Calculated properties

CmS2 [Fm-3m] by PBEsol+U -> density of states within about 0.2 eV of the Fermi level 0.779 states/eV per atom, mean Fermi velocity 4.005 10⁵ m/s, spin polarisation near the Fermi level 1.28 %, largest spin moment on one atom 6.774 μB
TlInCdGeTe4 [I222], on the lattice of TlInCdGeSe4 by DFT-PBEsol -> density of states within about 0.2 eV of the Fermi level 0.169 states/eV per atom, shear modulus (Hill average) 23.34 GPa, Young's modulus (Hill average) 61.17 GPa, Poisson's ratio (Hill average) 0.310, longitudinal speed of sound in a polycrystal 3.233 km/s, transverse speed of sound in a polycrystal 1.695 km/s
BaMn2Pb2 [I4/mmm], on the lattice of BaMn2Sn2 by DFT-HSE06 -> density of states within about 0.2 eV of the Fermi level 0.131 states/eV per atom, largest spin moment on one atom 4.307 μB
TiMoFe2As4 [Pm], on the lattice of CrMoFe2As4 by DFT-PBEsol -> density of states within about 0.2 eV of the Fermi level 0.733 states/eV per atom, spin polarisation near the Fermi level 1.80 %, largest spin moment on one atom 1.519 μB
CrMn2Pt [Fm-3m], on the lattice of CrMn2Co by LDA (VWN) (remark: doubtful) -> density of states within about 0.2 eV of the Fermi level 1.229 states/eV per atom, mean Fermi velocity 1.966 10⁵ m/s, spin polarisation near the Fermi level 9.84 %, largest spin moment on one atom 2.884 μB
Cr7Ge [Pm-3], ε_biax = -1% in the (111) plane by DFT-PBEsol -> density of states within about 0.2 eV of the Fermi level 0.931 states/eV per atom, energy relative to the unstrained cell 2.716 meV/atom, mean in-plane stress, positive in tension -3.798 GPa
hexagonal close-packed Ti, ε_biax = -0.5% in the (11-20) plane by LAK -> density of states within about 0.2 eV of the Fermi level 0.813 states/eV per atom, mean Fermi velocity 3.296 10⁵ m/s
CoNiV2P4 [P-3m1] by vdW-DF3-opt2 -> density of states within about 0.2 eV of the Fermi level 0.529 states/eV per atom
Ba2CoAuN [P4/mmm] by DFT (LDA) -> density of states within about 0.2 eV of the Fermi level 0.476 states/eV per atom
V5CuC2 [Immm], in the unit cell of V5AuC2 by r2SCAN+SOC -> density of states within about 0.2 eV of the Fermi level 0.636 states/eV per atom
PdNb2Te6, two-dimensional structure by DFT (LDA) -> density of states within about 0.2 eV of the Fermi level 0.302 states/eV per atom
Ag3Cu3Ga2 [Pmmm], in the unit cell of Pd3Cu3Ga2 by r2SCAN+SOC -> density of states within about 0.2 eV of the Fermi level 0.259 states/eV per atom
Sc4BiSe3 [Pmmm], +1.2% [010] uniaxial strain by HLE17 -> density of states within about 0.2 eV of the Fermi level 0.721 states/eV per atom
CoPtRh3Al3 [P4mm] by PBEsol+SOC (remark: doubtful) -> density of states within about 0.2 eV of the Fermi level 0.706 states/eV per atom
RhMn3Ag2 [Pm] by DFT-PBEsol -> density of states within about 0.2 eV of the Fermi level 0.690 states/eV per atom, spin polarisation near the Fermi level -12.83 %, largest spin moment on one atom 3.724 μB
LaRhP [P63/mmc] by DFT-HSE06 -> density of states within about 0.2 eV of the Fermi level 0.554 states/eV per atom